First-principles data

## Na<sub>2</sub>CdGe<sub>2</sub>Se<sub>6</sub> [Cc, #9]
LAK results
unit-cell parameter a: 7.678 Å
length of lattice vector b: 13.417 Å
c lattice constant: 12.384 Å
β: 97.78 degrees